First-principles data

- Br3I3LaNaPb (space group P3): r2SCAN with spin-orbit coupling energy separation between the valence-band maximum and the split-off band in r2SCAN 0.426 eV, r2SCAN spin splitting at the valence band maximum 9 meV, α_R (VBM, r2SCAN) 0.07 eV Å, fraction of the valence-band-edge spin texture along a single axis (r2SCAN) 100 %, r²SCAN spin-splitting energy ΔE at the CBM 222 meV
- LaMo2Si2Tc2 (space group Cmmm): r²SCAN density 7.71 g/cc, E_hull (compound itself excluded from the hull) 90 meV atom⁻¹, DOS(E_F) 0.54 per eV per atom
- As2Th (space group Pnma): r2SCAN+rVV10 formation energy from the elements -1.24 eV per atom
- ZnIn2Se2S2 (space group C2): optB86b-vdW cell volume per atom 25.4 A^3/atom